Computed values

exit-channel complex of the gas-phase IrCl₃ + Si₂H₆ → IrHCl₂ + SiH₃SiH₂Cl ligand exchange, triplet / ωB97X-D3(BJ) / net spin population on the first reactant's atoms: 1.82